DFT results

Task: estimate the r²SCAN result for Pd1 Pt5 in C2/m (-2.25% [010] uniaxial strain, lateral dimensions fixed).
Answer: average nearest-neighbor distance 2.717 Å, shortest Pt nearest-neighbour distance 2.717 Å and maximum first-shell Pt–neighbour separation r_max 2.796 Å